{"formula": "non-crystalline InGaZnO4 formed by cooling at 3 kelvin per picosecond", "case": "O atom (bonded to 1 In and 3 Zn; 3.43 Å from the defect) at interstitial H (charge -1; as a hydroxyl; nearest metals Zn at 2.3 Å, Zn at 2.6 Å, Zn at 2.6 Å, In at 2.7 Å and Zn at 2.9 Å)", "xc": "r2SCAN meta-GGA", "remark": "not checked against measurements; a learned potential made the glass; metals trap two of the electrons, and in HSE06 such forms are almost never as stable as charge +1; includes a lasting rearrangement of the glass; without the cell's charged background, about 0.2 eV higher per unit of positive charge; with the core hole its sign may differ", "initial-state oxygen 1s core-electron binding energy minus its mean value in the film without defects [eV]": -0.04, "initial-state contribution to the O 1s binding energy shift, referenced to the same atom with no defect present [eV]": 0.43}
{"formula": "C2H2* → CHC* + H* step on the Si-terminated PtSi(011) slab (axes b < a < c)", "xc": "optB88-vdW//rev-vdW-DF2", "remark": "not checked against measurements", "ΔEr (each adsorbed species calculated separately) [eV]": 0.59}